We ran LC-ωPBE on a Si dangling bond (backed by three O) near the interface of SiO2 on Si(001) (model 3) (3.6 Å into the amorphous SiO2 from interface 2, total charge 0, reaction: Si• + HCl → Si-Cl + H) (remark: one path at one site in one model; not checked against measurements) and found that its reaction energy from separated reactants to separated products is -0.38 eV.